First-principles data

| Crystal | Case | Method | Remark | ¹⁷O quadrupole coupling C_Q (eQV_zz/h) [MHz] |
|---|---|---|---|---|
| a-InGaZnO$_4$ model prepared by cooling at 270 K/ps | O atom (bonded to 2 In, 1 Ga and 1 Zn; 3.57 Å from the defect) at an O vacancy holding two H (charge +2; as one H on metal and a hydroxyl; the missing O was bonded to 1 In, 1 Ga and 2 Zn; nearest metals Ga at 1.8 Å, Zn at 2.1 Å, In at 2.3 Å, Zn at 2.5 Å and Zn at 3.3 Å) | LAK on r2SCAN geometries | such values missed their lab check; a learned potential made the glass | 2.28 |